DFT results

Pd4CuBi (space group C2/m)
functional: r2SCAN
mean Bader basin volume (Pd): 16.4 Å³
mean Bader basin volume (Cu): 12.3 Å³
mean Bader basin volume (Bi): 18.1 Å³

Ba4AgTlI2 (space group P2/m)
functional: r2SCAN+rVV10
mean Bader basin volume (Ba): 32.8 Å³
mean Bader basin volume (Ag): 48.7 Å³
mean Bader basin volume (Tl): 59.7 Å³
mean Bader basin volume (I): 54.7 Å³

La5Si5I3 (space group C2/m)
functional: r2SCAN+rVV10
mean Bader basin volume (La): 23.8 Å³
mean Bader basin volume (Si): 25.3 Å³
mean Bader basin volume (I): 44.6 Å³

intermetallic Ir2MoAl (space group P4/mmm)
functional: r2SCAN
mean Bader basin volume (Ir): 19.8 Å³
mean Bader basin volume (Mo): 12.7 Å³
mean Bader basin volume (Al): 4.1 Å³

calcium gadolinium oxide Ca2GdO3 (space group P-3m1)
functional: r2SCAN
mean Bader basin volume (Ca): 11.7 Å³
mean Bader basin volume (Gd): 16.6 Å³
mean Bader basin volume (O): 14.7 Å³

rubidium thallium protactinium chloride RbTl2PaCl8 (space group P2/m)
functional: r2SCAN+rVV10
mean Bader basin volume (Rb): 29.4 Å³
mean Bader basin volume (Tl): 33.0 Å³
mean Bader basin volume (Pa): 17.7 Å³
mean Bader basin volume (Cl): 33.0 Å³

lithium silver manganese chloride Li2AgMnCl6 (space group P1)
functional: r2SCAN+U
mean Bader basin volume (Li): 3.8 Å³
mean Bader basin volume (Ag): 17.3 Å³
mean Bader basin volume (Mn): 10.6 Å³
mean Bader basin volume (Cl): 28.8 Å³

sodium scandium gallium iodide Na2ScGaI6 (space group R3)
functional: r2SCAN+rVV10
mean Bader basin volume (Na): 10.1 Å³
mean Bader basin volume (Sc): 11.6 Å³
mean Bader basin volume (Ga): 24.2 Å³
mean Bader basin volume (I): 51.2 Å³